Computed values

PBE0@PBE predicts that Mg2PCl(11-20) surface (space group P-6m2, #187) (9.0 Å film) has an IP of 5.92 eV.